1. orthorhombic GaInAs2 (Cmmm): DFT-PBEsol electronic density of states near the Fermi level (within about 0.2 eV) 0.479 states/eV per atom
2. Tl4Se5Te (I4/m), at 1 GPa: rMS-RPBEl electronic density of states near the Fermi level (within about 0.2 eV) 0.504 states/eV per atom
3. TaFe4Zn (F-43m): DFT-PBEsol electronic density of states near the Fermi level (within about 0.2 eV) 0.732 states/eV per atom, spin polarization ratio near the Fermi energy -3.89 %, Voigt–Reuss–Hill shear modulus 104.6 GPa, E_VRH 270.8 GPa, C11 340.4 GPa, C12 159.0 GPa
4. cubic Ru3Ir (Pm-3m): r²SCAN+rVV10 electronic density of states near the Fermi level (within about 0.2 eV) 0.877 states/eV per atom, Fermi velocity averaged over the Fermi surface 6.615 10⁵ m/s
5. rhombohedral Mo3V3Sb2 (R32): hybrid DFT (HSE06) electronic density of states near the Fermi level (within about 0.2 eV) 0.418 states/eV per atom
6. monoclinic PtPdB (P2/m), +2.25% isotropic strain within the (001) plane: DFT-PBEsol electronic density of states near the Fermi level (within about 0.2 eV) 0.295 states/eV per atom, strain energy 6.236 meV per atom, average in-plane stress (tensile positive) 3.054 GPa
7. orthorhombic Mn2Ni3Co5 (Amm2): DFT (r2SCAN) electronic density of states near the Fermi level (within about 0.2 eV) 0.884 states/eV per atom, spin polarization ratio near the Fermi energy -58.97 %, largest atomic spin magnetic moment 3.143 μ_B
8. tetragonal Pt6FeCr (P4/mmm): vdW-DF-cx electronic density of states near the Fermi level (within about 0.2 eV) 1.237 states/eV per atom, spin polarization ratio near the Fermi energy 33.49 %, largest atomic spin magnetic moment 3.270 μ_B
9. hexagonal GaFe6Si (P-6m2): DFT-PBEsol electronic density of states near the Fermi level (within about 0.2 eV) 0.822 states/eV per atom, spin polarization ratio near the Fermi energy -7.97 %, largest atomic spin magnetic moment 2.065 μ_B
10. hexagonal PbAs (P63/mmc): rev-vdW-DF2 electronic density of states near the Fermi level (within about 0.2 eV) 0.492 states/eV per atom, Fermi velocity averaged over the Fermi surface 6.067 10⁵ m/s, ΔE relative to C2/m 26.69 meV per atom
11. α-Ta2C (P-3m1), +1.5% biaxial strain in the (11-20) plane: vdW-DF-C09 electronic density of states near the Fermi level (within about 0.2 eV) 0.243 states/eV per atom
12. Zr6GaSi (P-6m2): mTASK electronic density of states near the Fermi level (within about 0.2 eV) 0.498 states/eV per atom
13. tetragonal Mn2NbSc (P4/mmm): MGGAC electronic density of states near the Fermi level (within about 0.2 eV) 0.869 states/eV per atom, spin polarization ratio near the Fermi energy -77.74 %, largest atomic spin magnetic moment 1.460 μ_B
14. orthorhombic TiNbSe4 (Cmmm): GFN1-xTB (tight binding) electronic density of states near the Fermi level (within about 0.2 eV) 1.443 states/eV per atom
15. 1T-MoS2, at 4 GPa: DFT (LDA) electronic density of states near the Fermi level (within about 0.2 eV) 0.416 states/eV per atom, Fermi velocity averaged over the Fermi surface 4.037 10⁵ m/s
16. tetragonal ZnMnZr2 (P4/mmm), at 7.5 GPa: DFT (LDA) electronic density of states near the Fermi level (within about 0.2 eV) 0.700 states/eV per atom, Fermi velocity averaged over the Fermi surface 3.868 10⁵ m/s
17. hexagonal Ni3Nb4 (P6/mmm), in the Nb4Au3 lattice: hybrid DFT (HSE06) electronic density of states near the Fermi level (within about 0.2 eV) 0.842 states/eV per atom, Voigt–Reuss–Hill shear modulus 61.47 GPa, E_VRH 144.5 GPa, C11 157.6 GPa, C12 19.79 GPa, C13 30.64 GPa
18. B2 AlIr, +1.5% isotropic strain within the (111) plane: DFT-PBEsol (remark: doubtful) electronic density of states near the Fermi level (within about 0.2 eV) 0.345 states/eV per atom, Fermi velocity averaged over the Fermi surface 3.844 10⁵ m/s
19. anti-rutile Ti2N, -2.4% isotropic strain within the (100) plane: rVV10 (remark: doubtful: the average over energy may be far from the value at the Fermi level itself, and can even change the other way) electronic density of states near the Fermi level (within about 0.2 eV) 0.502 states/eV per atom
20. orthorhombic HgInCsSe2 (Cmme): DFT (LDA) electronic density of states near the Fermi level (within about 0.2 eV) 0.141 states/eV per atom
21. tetragonal Al5FeHf (P4/mmm), at 2.5 GPa: hybrid DFT (HSE06) electronic density of states near the Fermi level (within about 0.2 eV) 0.278 states/eV per atom
22. tetragonal Ir5FeV4 (P4/mmm): TPSS electronic density of states near the Fermi level (within about 0.2 eV) 1.139 states/eV per atom, spin polarization ratio near the Fermi energy 1.84 %, largest atomic spin magnetic moment 2.636 μ_B
23. cubic IrReMoGe (F-43m): rev-vdW-DF2 electronic density of states near the Fermi level (within about 0.2 eV) 1.097 states/eV per atom, Fermi velocity averaged over the Fermi surface 2.739 10⁵ m/s
24. tetragonal In3ZnCo4 (P4/mmm): OFR2 electronic density of states near the Fermi level (within about 0.2 eV) 0.626 states/eV per atom
25. tetragonal PbGe3 (P-4m2), +1% isotropic strain within the (110) plane: WC electronic density of states near the Fermi level (within about 0.2 eV) 0.124 states/eV per atom
26. CrTi2MoN4 (R3m): DFT-PBEsol electronic density of states near the Fermi level (within about 0.2 eV) 0.510 states/eV per atom, spin polarization ratio near the Fermi energy 12.07 %, largest atomic spin magnetic moment 2.240 μ_B
27. orthorhombic Ni2ZnLu2 (Immm), -4.5% uniaxial strain parallel to [100]: hybrid DFT (HSE06) electronic density of states near the Fermi level (within about 0.2 eV) 0.517 states/eV per atom, strain energy 11.47 meV per atom, uniaxial tensile stress (negative in compression) -4.464 GPa
28. Au3PdIn2 (P3m1): DFT-PBEsol electronic density of states near the Fermi level (within about 0.2 eV) 0.319 states/eV per atom
29. tetragonal Cu4STe3 (P4mm): TM electronic density of states near the Fermi level (within about 0.2 eV) 0.582 states/eV per atom
30. orthorhombic Ag3SH2 (Immm): vdW-DF-cx (remark: doubtful: it relaxed to a cell whose proportions differ from the given one's by over 8%) electronic density of states near the Fermi level (within about 0.2 eV) 0.177 states/eV per atom
31. rhombohedral Hf2CuZnO6 (R3): DFT (r2SCAN) electronic density of states near the Fermi level (within about 0.2 eV) 0.444 states/eV per atom, spin polarization ratio near the Fermi energy -100 %, largest atomic spin magnetic moment 0.669 μ_B
32. orthorhombic Ni2Co3IrRu2 (Pmmm), +1.5% isotropic strain within the (001) plane: OFR2 electronic density of states near the Fermi level (within about 0.2 eV) 1.089 states/eV per atom, spin polarization ratio near the Fermi energy -10.49 %, largest atomic spin magnetic moment 1.735 μ_B